Computed values

crystal	symmetry	case	theory	remark	directional harmonic mean hole mass ⟨1/m$_h$*⟩⁻¹ [m0]
rhombohedral Pb$_2$STe	R3m, No. 160	biaxially strained by -1% in the (0001) plane	PBEsol	doubtful: the gap is so narrow that the bands may be inverted	0.108
tetragonal SrMoO$_4$ (strontium molybdenum oxide)	I4$_1$/a, No. 88	at 16 GPa	PBEsol	doubtful	2.713
trigonal LaScGeN$_2$O$_2$	P3m1, No. 156	-	r2SCAN	doubtful	1.537
tetragonal SrAgTeBr	P4/nmm, No. 129	lattice fixed to that of SrAgTeCl	TPSS	-	0.474
monoclinic C$_5$FeSe$_5$	C2/c, No. 15	-	EV93	-	1.387
orthorhombic MgAsP	Pna2$_1$, No. 33	-	PBEsol	-	0.851
tetragonal Tl$_2$ZnF$_4$ (thallium zinc fluoride)	I4/mmm, No. 139	-	LDA	-	1.726
orthorhombic Ta$_2$O$_5$ (tantalum oxide)	Pbam, No. 55	-	r2SCAN	doubtful	4.668